1. zinc blende polymorph of Al₀.₇₅Sc₀.₂₅N with an anion-site As fraction of 2.08%, 0 GPa, Al₃₆Sc₁₂N₄₇As quasirandom supercell, single configuration: r2SCAN+rVV10 (remark: not checked against measurements) lattice constant a 4.514 Å
2. single Zr adatom at a close-packed step of fcc Co(100): r2SCAN+rVV10 energy at the step's foot relative to the terrace -0.891 eV
3. single layer of WS₂, one impact of a neutral 5 eV H atom, normal incidence, on a line 0.49 Å from S at the top and 1.42 Å from W 1.6 Å below the top, slab at 0 K, depth measured down from the highest host atom, negative above it: r2SCAN molecular dynamics (remark: one trajectory, not a mean) distance from the projectile to its nearest atom (at 0.3 fs) 3.00 Å, distance from the projectile to its nearest atom (at 2.3 fs) 2.38 Å, distance from the projectile to its nearest atom (at 4.3 fs) 1.77 Å, distance from the projectile to its nearest atom (at 6.4 fs) 1.18 Å, distance from the projectile to its nearest atom (at 7.8 fs) 0.99 Å, distance from the projectile to its nearest atom (at 9.2 fs) 1.25 Å
4. gas-phase ligand-exchange TS for MoI₄ + Zn(C₂H₅)₂ → Mo(C₂H₅)I₃ + Zn(C₂H₅)I, triplet PES: ωB97X-D3(BJ) Zn-I distance (forming bond) 2.85 Å, Zn-I Mayer bond order (forming bond) 0.23
5. amorphous Ga-Zn oxide (Ga:Zn = 1:1), O atom (bonded to 2 Ga and 1 Zn at 1.81 to 1.94 Å), defect-free, quenched sample 8: r2SCAN (remark: such values missed their lab check; a learned potential made the glass) quadrupole coupling C_Q of ¹⁷O 4.29 MHz, field-gradient asymmetry η 0.46
6. non-crystalline InGaZnO₄ formed by cooling at 270 kelvin per picosecond, O atom (neighbours Ga at 1.87 Å (which has 4 O), Ga at 2.02 Å (5 O), In at 2.27 Å (6 O); 5.47 Å from the defect) at an O vacancy holding one H (charge 0; as H on metal; the missing O was bonded to 2 In, 1 Ga and 1 Zn; nearest metals Ga at 1.8 Å, Zn at 2.0 Å, In at 2.3 Å, In at 3.6 Å and In at 3.7 Å): LAK on r2SCAN geometries (remark: a learned potential made the glass; this form is never the stable one in HSE06) net s spin on the atom (in its PAW sphere) 0.009 electrons, net p spin on the atom (in its PAW sphere) 0.056 electrons
7. amorphous silicon nitride with excess silicon and 13 at.% incorporated H (SiN:H, simulated as Si₅₂N₅₆H₁₆), reaction Si-H + HCl → Si-Cl + H2 of one molecule with one Si-H bond, at one 1.5 Å bond picked for a low transition state and for a low product, with the attacked Si bonded to 1 H, 2 N and 1 Si, and the leaving H to 1 Si, before the molecule comes: r2SCAN+rVV10 (remark: the glass is a bond-switching model) Bader charge of the attacked Si 2.15 e, Bader charge of the leaving H -0.66 e
8. tetragonal PbZr₀.₅Ti₀.₅O₃(001) thin film (space group P4mm) with aluminum (001) top and bottom electrodes shorted together, 16 cation planes thick, ending in (Zr,Ti)O2 below and PbO above, ordered alloy, fcc Al strained to fit the film, abrupt single-domain model, polarized toward the top interface, planes counted from the interface that the polarization points away from: r2SCAN+rVV10 (remark: not checked against measurements; an electrode reconstructed) out-of-plane polar cation-anion offset in cation plane 1 0.48 Å, out-of-plane polar cation-anion offset in cation plane 2 0.55 Å, out-of-plane polar cation-anion offset in cation plane 3 0.40 Å, out-of-plane polar cation-anion offset in cation plane 4 0.54 Å, out-of-plane polar cation-anion offset in cation plane 5 0.39 Å, out-of-plane polar cation-anion offset in cation plane 6 0.54 Å
9. gallium dangling bond back-bonded to three nitrogen atoms near the interface of SiO₂ on polar GaN faces, 0.7 Å into the GaN from interface 1, the Ga face, (0001), of GaN against SiO2, total charge 0, reaction: Ga• + HCl → Ga-Cl + H: HSE06 (remark: one path at one site in one model; the released atom ends up bonded, not free; an end point may not be fully relaxed; not checked against measurements) energy of the final state relative to the neutral dangling bond alone and HCl in the gas 1.31 eV
10. surface reaction Al(N(CH₃)₂)3* -> Al(N(CH₃)₂)2* + N(CH₃)₂* on RuAl(100) with Al termination, precovered with 22.3 Ru per nm², cell cross-section 1.61 nm^2: harmonic transition-state theory on optB88-vdW//rev-vdW-DF2 (remark: the same calculation in rev-vdW-DF2 missed its lab check on clean surfaces' barriers; the program warned about an electronic state; the search may have missed a lower arrangement of the layer; may be too fast, as any rise to the separated fragments isn't counted) log10 of the forward rate constant in s⁻¹ (200 °C) 5.5, log10 of the forward rate constant in s⁻¹ (300 °C) 6.9, log10 of the forward rate constant in s⁻¹ (400 °C) 7.8, log10 of the reaction probability per collision from the gas (300 °C) 0.0
11. α-tellurium dioxide, platinum substitutional on tellurium: r2SCAN with HSE06 band edges (remark: spin-orbit coupling matters here, and is left out; less sure for a partly filled d or f shell; the host's gap may be too narrow) transition level above valence band (+1/0) 0.90 eV, transition level below conduction band (+1/0) 3.27 eV, transition level above valence band (0/-1) 1.42 eV, transition level below conduction band (0/-1) 2.75 eV, transition level above valence band (-1/-2) 1.81 eV, transition level below conduction band (-1/-2) 2.35 eV
12. rutile magnesium fluoride in #136, rhodium substitutional on magnesium: HSE06 zero phonon line (electron capture at charge +1) 4.82 eV, relaxation energy (electron capture at charge +1) 2.31 eV, mean phonon energy (electron capture at charge +1) 70 meV, lower bound on the Huang Rhys factor (electron capture at charge +1) 33.0, classical barrier to nonradiative capture (electron capture at charge +1) 0.68 eV, emission peak if radiative (electron capture at charge +1) 2.51 eV
13. zircon-type hafnium silicate, hydrogen-aluminum pair (Hᵢ–Al(Si)), defect charge of 0: r2SCAN Bader charge of Hf (one atom 3.6 Å from the defect's centre) 2.73 e, Bader charge of Hf (one atom 3.8 Å from the defect's centre) 2.73 e, Bader charge of Hf (one atom 4.4 Å from the defect's centre) 2.73 e, Bader charge of O (one atom 4.9 Å from the defect's centre) -1.47 e
14. bare (111) surface of cubic bixbyite In₂O₃, surface In atom (bonded to 5 O, and to N of the adsorbate; 0.9 Å below the adsorbate-free surface's top heavy atom; one of 2 alike) beside intact adsorbed Hf(NEtMe)4, at a coverage of 0.56/nm²: HSE06 ΔSCF on r2SCAN+rVV10 geometries (remark: its lab check passed, but had no case like this) core-level In 3d5/2 binding-energy shift (relative to the substrate's own line) 0.10 eV
15. Ti₂AlN in #194, iron at an interstitial site: PBEsol on r2SCAN geometries (remark: not checked against measurements) solution energy (against bulk Fe) 1.91 eV
16. hydroxylated α-cristobalite SiO₂(101) (single silanols, 4.9 OH/nm²), reaction Sn-O-H* + ZrCl4 → Sn-O-ZrCl3* + HCl (next cycle's ligand exchange; following O-H* + SnCl4 → O-SnCl3* + HCl and then O-SnCl3* + H2O → O-SnCl2(OH)* + HCl and then O-SnCl2(OH)* + H2O → O-SnCl(OH)2* + HCl and then O-SnCl(OH)2* + H2O → O-Sn(OH)3* + HCl; the grafted Sn is bonded to one O and one OH of the surface), slab area 1.63 nm² per cell: HSE06-D3(BJ)//r2SCAN+rVV10 (remark: not checked against measurements; includes a rearrangement of the surface; the starting surface has a lower form) adsorption energy before reaction (negative if bound) -1.85 eV
17. diamond-cubic germanium in #227, nitrogen-aluminum pair (N(Ge)–Al(Ge)), experimental lattice parameters, q = -1, S = 1/2, approximately Cs symmetry: HSE06 (remark: this charge is never the stable one) net spin on all the Al atoms 0.01 electrons, net spin on all the Ge atoms 0.85 electrons, net spin on all the N atoms 0.14 electrons
18. the reaction Al(CH3)3* → Al(CH3)2* + CH3* on Al-terminated γ-TiAl(110) precovered with 17.5 F per nm², 1.37 nm² cell: RPBE//rev-vdW-DF2 (remark: the layer has a lower arrangement that the search missed; the barrier may be too high, as the path starts above the reactants' lowest state; the surface itself rearranges; the search may have missed a lower arrangement of the layer; may include a further rebuilding of the surface; it binds differently on the clean surface) energy of the transition state less that on the clean surface, both relative to the gas 0.78 eV
19. restructured model of amorphous Si₃N₄ containing NH₂ and NH, one impact of a neutral 25 eV H atom, perpendicular incidence, aimed 0.1 Å off the highest Si atom, path 0.60 Å from H (0.7 Å above the top) and 0.66 Å from N (at the top), substrate at 0 K, depths from the host's highest atom, positive downward, negative above: r2SCAN molecular dynamics (remark: one trajectory, not a mean; a learned potential made the glass) depth of the projectile (at 0.1 fs) -3.49 Å, depth of the projectile (at 1 fs) -2.86 Å, depth of the projectile (at 2 fs) -2.23 Å, depth of the projectile (at 2.9 fs) -1.60 Å, depth of the projectile (at 3.8 fs) -0.98 Å, depth of the projectile (at 4.8 fs) -0.36 Å
20. wurtzite aluminum nitride, hydrogen-titanium pair (Hᵢ–Ti(Al)), charge -1, spin 1/2, about Cs symmetry, nucleus: Ti with 1 H at 1.73 Å and 4 N at 1.99 to 2.13 Å, part of the defect and with the most spin: HSE06 (remark: transition-metal guests' couplings missed their lab check; much of the isotropic part may be the PAW potential's error; the orbital term is left out, and may be large) principal ⁴⁷Ti hyperfine value (smallest in size) 8.68 MHz, principal ⁴⁷Ti hyperfine value (middle in size) 38.5 MHz, principal ⁴⁷Ti hyperfine value (largest in size) 62.7 MHz, core-polarization part of the isotropic ⁴⁷Ti hyperfine coupling 54.1 MHz
21. SrF2 in Fm-3m, fluorite-type structure, in tension along [110], other stresses relaxed: RPBE (remark: not checked against measurements; in r2SCAN an instability sets in before the peak) engineering tensile strain at the peak stress 22.5 %
22. bare 4H-SiC(11-20), removal of one surface atom as Si(g), 1.07 nm² cell: HSE06//r2SCAN+rVV10 (remark: not checked against measurements; an upper bound) removal energy (at the easiest site found, with any ligands taken from the surface) 7.17 eV
23. Nb–N bond scission by H₃PO₄(aq) in the NbO(OH)₂-NHNbO(OH)₂ cluster model of an oxidized Nb nitride surface, 3 added explicit waters, c(etchant) = 1 mol/L, via initial addition of the new group to the metal: r2SCAN-D4/SMD//B3LYP-D4 (remark: this method missed its lab check; the change with temperature is unreliable; the metal has fewer neighbors than in many solids, so may react far more easily than its film; the metal may hold too few waters; ωB97M-V's barriers on metals are below measured ones; forms with a further bridge, which can be much lower, were left out) log10 of the Eyring rate per bond in s⁻¹ (80 °C, 1 mol/L of etchant) 8.3, log10 of the Eyring rate per bond in s⁻¹ (160 °C, 1 mol/L of etchant) 9.2
24. Br-covered Rh(100) at a coverage of 10.5 Br atoms/nm², starting from the clean surface, 1.15 nm^2 surface supercell: r2SCAN+rVV10 (remark: a rebuilt layer, which a real surface needn't reach; its electronic state is in doubt; r2SCAN+rVV10's magnetism here may be an artefact) mean Bader charge (added Br bonded to 4 Rh) -0.21 e, mean Br-Rh bond length (added Br bonded to 4 Rh) 2.585 Å